Computed values

Within r2SCAN+U, NiMn2Ti3(PO4)6 [R3] is found to have an electron band mass of 40.00 m_e. PmTm3S6 [P2_1/m] was studied in r2SCAN meta-GGA, where its electron band mass equals 0.70 m_e.